Calculated properties

Calculations on tetragonal Pb2AlZr5 (#140) with r2SCAN yield a theoretical energy gap of 0.00 eV.
With PBEsol, we obtain for the (311) surface of L12 MnPt3 (Pm-3m) (4.7 Å film) a work function of 5.42 eV.
Calculations on an In-on-Pb substitution in trigonal Pb2Ag5O6 (#162) (1 in 4) with revTPSS yield a DOS near EF (about ±0.4 eV) of 0.072 states/eV per atom.
With LDA, we obtain for Pt substituting for Ag in Pd5Au4Ag2 (P-1) (1 in 6) (remark: doubtful: it includes the strain energy of another functional's geometry) a substitution energy E_sub of 0.36 eV.
Calculations on a (100) slab of tetragonal AlGaCu (#129) (10.2 Å film) with HSE06 (remark: doubtful: it includes the strain energy of another functional's geometry) yield an E_surf of 1.13 J m⁻².
With r2SCAN+rVV10, we obtain for a (010) slab of orthorhombic Nb3B4 (#71) (8.2 Å film) a theoretical energy gap of 0.00 eV. In the lab, bulk Nb3B4 (Immm) shows a band gap of 0 eV (metallic, no gap).
With HSE06, we obtain for an As-on-Ir substitution in cubic Ir3V (#221) (4.17% As) a DOS near EF (about ±0.4 eV) of 0.409 states/eV per atom.
With PBEsol, we obtain for a (110) slab of zinc-blende BP (#216) (19.2 Å film) an electron affinity of 5.21 eV.
With sX-LDA, we obtain for a (11-20) slab of rhombohedral TlAcSe2 (#166) (6.8 Å film) a theoretical Eg (direct) of 1.080 eV.
Calculations on Cu substituting for Co in B2 CoAl (Pm-3m) (1 in 16) with AM05 (remark: doubtful: it includes the strain energy of another functional's geometry) yield a substitution energy E_sub of 1.08 eV.
Calculations on a Cu-on-Zn substitution (site 4 of 4) in monoclinic Zn4Hg3Te7 (#8) (1 in 12) with LDA yield a theoretical HOMO-LUMO energy gap ΔEHL of 0.000 eV.
Calculations on monoclinic GaIn5N3PAs2 (#8) with r2SCAN yield an avg. NN distance (In) of 2.242 Å and an avg. NN distance (Ga) of 1.948 Å.
With PBEsol, we obtain for a Br-on-I substitution in a sheet of PtAcI (5.56% Br) a theoretical widest band gap in the vicinity of the Fermi level of 0.757 eV and a theoretical HOMO-LUMO energy gap ΔEHL of 0.757 eV.
With r2SCAN+SOC, we obtain for a (001) slab of tetragonal AlTa2O6 (#136) (17.9 Å film) a VBM depth below vacuum of 5.14 eV.
Calculations on a neutral Se monovacancy (site 2 of 9) in trigonal Sn3Ta2SSe9 (#156) (45-atom cell, from the pure elements) with PET-MAD-S 1.6 (machine-learned potential) (remark: doubtful: it includes the strain energy of another functional's geometry) yield an E_f of 2.49 eV.
With HSE12s, we obtain for a (010) slab of monoclinic Cs2TeO2F4 (#12) (12.5 Å film) an electron affinity of 2.11 eV.